DFT results

amorphous SiO2 between TiN(001) electrodes with 1.7 more O per nm², O atom (bonded to 1 Si at 1.61 Å and 1 Ti at 1.89 Å with an angle of 116°; 4.2 Å from the defect's centre; 1.9 Å into the amorphous SiO2 from the electrode's outer plane) at La on Si's site (2.9 Å into the amorphous SiO2 from the electrode's outer plane) in a stack by r²SCAN ΔSCF (remark: atoms' shifts narrowly missed their lab check; one small model of the interface; atoms move off their sites) => core-level O 1s binding-energy shift (relative to the same atom without the defect) -2.70 eV